Computed values

Within RPBE, atomic Br adsorbed on Ir(111), with a quarter layer of O in fcc hollows (2×2) (adsorbate surface density 0.98 × 10¹⁸ m⁻²) is found to have a shortest Br_ads–Ir_surf bond distance of 2.47 Å.